Computed values

the In0.1875Ga0.8125As0.125Sb0.875/GaSb interface on a (110) GaSb substrate was studied in HSE06 with spin–orbit coupling, where its electron barrier from the first layer into the second equals 0.213 eV, its hole barrier from the first layer into the second equals -0.008 eV, its theoretical first layer's gap equals 0.388 eV and its theoretical second layer's gap equals 0.593 eV.
a BaAg2(121)/Zr2N2S(0001) junction was studied in r2SCAN+rVV10, where its shortest distance across equals 2.29 Å and its interface dipole equals -1.48 eV.